Within r2SCAN on HSE06 geometries, Sc on Ga's site next to Zn on Ga's site in wurtzite GaN (space group P63mc) (charge 0, spin 1/2, about Cs symmetry, nucleus: Ga with 4 N at 1.91 to 1.95 Å, 3.82 Å from the atom with the most spin, mean of 2 alike) is found to have a quadrupole coupling eQVzz/h of ⁶⁹Ga of -6.76 MHz and a net spin on the atom (in its Voronoi cell) of -0.001 electrons.